{"formula": "LiKTe", "sg": "P4/nmm, #129", "case": "neutral Li on the Te site, 24-atom supercell at +1.5% equibiaxial strain parallel to (001), pure elements as reservoirs", "xc": "rSCAN", "remark": "doubtful: it includes the strain energy of another functional's geometry", "energy of formation [eV]": 5.34}
{"formula": "As₂Sb₂SeTe₅", "sg": "Cm, #8", "case": "neutral As self-interstitial, 30-atom supercell, elemental reference states", "xc": "PBE+D3", "remark": "doubtful: it includes the strain energy of another functional's geometry", "energy of formation [eV]": 1.09}
{"formula": "Al₂GaN₃", "sg": "P3m1, #156", "case": "neutral N vacancy defect (site 4 of 6), 48-atom supercell, elemental reference states", "xc": "GGA-PBE", "energy of formation [eV]": 5.58}
{"formula": "Pt₄TiZr₃Si₄", "sg": "Pm, #6", "case": "neutral Zr vacancy defect (next to 6 Pt, 5 Si and 4 Zr), 24-atom supercell, elemental reference states", "xc": "PET-MAD-S 1.6 (machine-learned potential)", "energy of formation [eV]": 3.75}
{"formula": "HfTiCl8", "sg": "P2", "case": "neutral Cl vacancy (site 4 of 4), 30-atom cell, from the pure elements", "xc": "DFT-LDA", "remark": "doubtful: it includes the strain energy of another functional's geometry", "energy of formation [eV]": 3.68}
{"formula": "TiRuIr2O8", "sg": "Pmmm", "case": "neutral Ru-on-Ir antisite (site 2 of 2), 24-atom cell, from the pure elements", "xc": "DFT-LDA", "remark": "doubtful: it includes the strain energy of another functional's geometry", "energy of formation [eV]": -0.78}
{"formula": "Li₃NaS₂", "sg": "Fd-3m, #227", "case": "neutral O in an interstitial position, 24-atom supercell, elemental reference states", "xc": "DFT-LDA", "energy of formation [eV]": -0.08}
{"formula": "Ga₂InPSb₂", "sg": "Imm2, #44", "case": "neutral Ga vacancy defect (next to 2 P and 2 Sb), 30-atom supercell, elemental reference states", "xc": "GGA-PBEsol", "energy of formation [eV]": 2.23}
{"formula": "ZnSiN2", "sg": "R3m", "case": "neutral Zn-on-Si antisite, under -1.2% of biaxial strain in the (0001) plane (on the ordered crystal's own axes), 28-atom cell, from the pure elements", "xc": "GGA-PBEsol", "energy of formation [eV]": 1.89}
{"formula": "In₄NPAs₂", "sg": "P1, #1", "case": "neutral O in an interstitial position, 32-atom supercell, elemental reference states", "xc": "SevenNet-l3i5 (machine-learned potential)", "energy of formation [eV]": -1.24}
{"formula": "Ru₂CaBa₃O₉", "sg": "P-3m1, #164", "case": "neutral Ba vacancy defect (site 1 of 2), 30-atom supercell, elemental reference states", "xc": "MACE-MPA-0 (machine-learned potential)", "energy of formation [eV]": 6.34}
{"formula": "Sn2Si3C4Ge", "sg": "P3m1", "case": "neutral C vacancy (next to 3 Si and 1 Sn), 40-atom cell, from the pure elements", "xc": "PET-MAD-S 1.6 (machine-learned potential)", "energy of formation [eV]": 1.94}
{"formula": "Ti₂ZrHfO₈", "sg": "I-4m2, #119", "case": "neutral Zr on the Ti site (site 2 of 2), 36-atom supercell, elemental reference states", "xc": "GGA-PBE", "remark": "doubtful", "energy of formation [eV]": 0.21}
{"formula": "WNbS₂Se₂", "sg": "P3m1, #156", "case": "neutral W vacancy defect, 24-atom supercell, elemental reference states", "xc": "SevenNet-0 (machine-learned potential)", "remark": "doubtful: it includes the strain energy of another functional's geometry", "energy of formation [eV]": 3.36}
{"formula": "Zn₂Cd₄S₃Se₃", "sg": "P3m1, #156", "case": "neutral Se vacancy defect (next to 1 Cd and 3 Zn), 36-atom supercell, elemental reference states", "xc": "PET-OMat-S (machine-learned potential)", "energy of formation [eV]": 3.00}
{"formula": "AlGaP₂", "sg": "R3m, #160", "case": "neutral Ga on the Al site, 28-atom supercell, elemental reference states", "xc": "DFT-LDA", "remark": "doubtful: it includes the strain energy of another functional's geometry", "energy of formation [eV]": 0.14}
{"formula": "Ga₃InN₄", "sg": "P6₃mc, #186", "case": "neutral Ga self-interstitial, 48-atom supercell, elemental reference states", "xc": "PBE+D3(BJ)", "remark": "doubtful: it includes the strain energy of another functional's geometry", "energy of formation [eV]": 6.73}
{"formula": "ZrHf₃O₈", "sg": "Amm2, #38", "case": "neutral Hf vacancy defect (site 1 of 2), 24-atom supercell, elemental reference states", "xc": "GGA-PBE", "remark": "doubtful: it includes the strain energy of another functional's geometry", "energy of formation [eV]": 17.08}
{"formula": "NiRuSi₂", "sg": "P2₁, #4", "case": "neutral Si on the Ni site, 32-atom supercell, elemental reference states", "xc": "MACE-MPA-0 (machine-learned potential)", "energy of formation [eV]": 2.13}
{"formula": "Bi₃SbTe₆", "case": "neutral Te vacancy defect (site 5 of 6) in a sheet, 20-atom supercell, elemental reference states", "xc": "PET-OMat-S (machine-learned potential)", "energy of formation [eV]": 1.38}
{"formula": "W", "sg": "Im-3m", "case": "neutral B interstitial, 32-atom cell, from the pure elements", "xc": "MS2", "remark": "doubtful: it includes the strain energy of another functional's geometry", "energy of formation [eV]": 2.15}
{"formula": "CdMgTe₂", "sg": "R3m, #160", "case": "neutral Mg on the Cd site, 28-atom supercell, elemental reference states", "xc": "GGA-PBE", "energy of formation [eV]": -0.84}
{"formula": "GaInSe₂", "case": "neutral Ga vacancy defect in a sheet, 32-atom supercell, elemental reference states", "xc": "MACE-MPA-0 (machine-learned potential)", "energy of formation [eV]": 1.89}
{"formula": "AlGa₃InN₅", "sg": "Cm, #8", "case": "neutral Al self-interstitial, 30-atom supercell, elemental reference states", "xc": "DFT-LDA", "remark": "doubtful: it includes the strain energy of another functional's geometry", "energy of formation [eV]": 4.31}